Q: What does HSE give for LuIrAl (P-62m) (-3.6% biaxial strain in the (0001) plane) (remark: without LO-TO splitting)?
A: The top optical phonon is 380 cm⁻¹.

Q: What does MACE-MPA-0 (machine-learned potential) give for Be6CdHgSe8 (F-43m, no. 216) (remark: without LO-TO splitting)?
A: The top optical phonon is 487 cm⁻¹.

Task: estimate the PET-OMAD-S (machine-learned potential) result for KCdBiBr6 (P312) (remark: without LO-TO splitting).
Answer: top optical phonon 157 cm⁻¹

Task: estimate the MACE-MPA-0 (machine-learned potential) result for ScNi2Al5 (Immm) (remark: without LO-TO splitting).
Answer: top optical phonon 418 cm⁻¹

Task: estimate the PET-OMat-S (machine-learned potential) result for AlMn5Si4 (P4/mmm, no. 123) (remark: doubtful: it relaxed to a cell whose proportions differ from the given one's by over 8%; without LO-TO splitting).
Answer: top optical phonon 339 cm⁻¹

Q: What does GGA-PBEsol give for Fe2Mn (Cmcm, no. 63) (remark: without LO-TO splitting)?
A: The top optical phonon is 324 cm⁻¹.

Task: estimate the PET-OMat-S (machine-learned potential) result for Co2IrNiSi4 (Pmmm, no. 47) (remark: without LO-TO splitting).
Answer: top optical phonon 350 cm⁻¹

Q: What does r²SCAN give for PtRu (P4/mmm, no. 123) (remark: without LO-TO splitting)?
A: The top optical phonon is 203 cm⁻¹.

Q: What does DFT-LDA give for AlZnZr2 (Pmmm, no. 47) (remark: without LO-TO splitting)?
A: The top optical phonon is 300 cm⁻¹.

Task: estimate the MACE-MPA-0 (machine-learned potential) result for Co7CuNi2 (P3m1, no. 156) (remark: without LO-TO splitting).
Answer: top optical phonon 268 cm⁻¹

Task: estimate the SevenNet-0 (machine-learned potential) result for Pb2Zn3SeTe4 (Immm) (remark: without LO-TO splitting).
Answer: top optical phonon 142 cm⁻¹

Q: What does EAM (force field) give for Co3NiPd2 (Imma, no. 74) (remark: doubtful: it relaxed to a cell whose proportions differ from the given one's by over 8%; without LO-TO splitting)?
A: The top optical phonon is 273 cm⁻¹.

Task: estimate the rVV10 result for CCl3F3Si (C2/m, no. 12) (1 GPa) (remark: without LO-TO splitting).
Answer: top optical phonon 1136 cm⁻¹

Task: estimate the MACE-MPA-0+D3(BJ) (machine-learned potential) result for HfS4Se2Sn2 (P-3m1, no. 164) (remark: without LO-TO splitting).
Answer: top optical phonon 324 cm⁻¹

Q: What does MACE-MPA-0+D3(BJ) (machine-learned potential) give for AgIrS2 (P-3m1, no. 164) (remark: without LO-TO splitting)?
A: The top optical phonon is 310 cm⁻¹.

Task: estimate the GGA-PBEsol result for AgCo4Ru5 (P4/mmm, no. 123) (remark: without LO-TO splitting).
Answer: top optical phonon 266 cm⁻¹

Q: What does r2SCAN+D3(BJ) give for C20H14N2O8 (P-1, no. 2) (4 GPa) (remark: without LO-TO splitting)?
A: The top optical phonon is 3263 cm⁻¹.

Q: What does SevenNet-l3i5 (machine-learned potential) give for Pb2RuTaO6 (P4/mmm) (remark: without LO-TO splitting)?
A: The top optical phonon is 711 cm⁻¹.

Task: estimate the PET-MAD-S 1.6 (machine-learned potential) result for HgPb4S5 (R-3m, no. 166) (remark: without LO-TO splitting).
Answer: top optical phonon 246 cm⁻¹

Q: What does PET-OMat-S (machine-learned potential) give for Cu6Pd2Ru (Immm, no. 71) (remark: without LO-TO splitting)?
A: The top optical phonon is 231 cm⁻¹.

Task: estimate the GGA-PBEsol result for H4MnNS6Sb3 (R3, no. 146) (remark: without LO-TO splitting).
Answer: top optical phonon 3215 cm⁻¹

Q: What does HSE give for HfAgGe2 (P4/nmm) (remark: without LO-TO splitting)?
A: The top optical phonon is 209 cm⁻¹.

Task: estimate the GGA-PBEsol result for high-pressure O3U (+1.8% shear deformation between [100] and [010]) (remark: without LO-TO splitting).
Answer: top optical phonon 775 cm⁻¹

Task: estimate the MACE-MPA-0 (machine-learned potential) result for B4Cr2V (Immm, no. 71) (remark: without LO-TO splitting).
Answer: top optical phonon 868 cm⁻¹

Task: estimate the r²SCAN result for A15 SnV3 (Pm-3n, no. 223) (remark: without LO-TO splitting).
Answer: top optical phonon 262 cm⁻¹

Q: What does EAM (force field) give for Au6Co2Ni (Fmmm, no. 69) (remark: without LO-TO splitting)?
A: The top optical phonon is 200 cm⁻¹.

Task: estimate the MACE-MPA-0 (machine-learned potential) result for C4HfW2Zr (C2/m, no. 12) (remark: without LO-TO splitting).
Answer: top optical phonon 640 cm⁻¹

Task: estimate the PET-OMat-S (machine-learned potential) result for F6MoV (R-3, no. 148) (remark: without LO-TO splitting).
Answer: top optical phonon 589 cm⁻¹

Q: What does EAM (force field) give for AuCu4Ni2 (P-1, no. 2) (remark: without LO-TO splitting)?
A: The top optical phonon is 244 cm⁻¹.

Task: estimate the GGA-PBEsol result for CaGa2Te4 (P-42m, no. 111) (remark: without LO-TO splitting).
Answer: top optical phonon 231 cm⁻¹

Task: estimate the r²SCAN result for Gd2InZn2 (P4/mbm, no. 127) (remark: without LO-TO splitting).
Answer: top optical phonon 205 cm⁻¹

Q: What does HSE give for CPb2Si (R3m, no. 160) (remark: without LO-TO splitting)?
A: The top optical phonon is 801 cm⁻¹.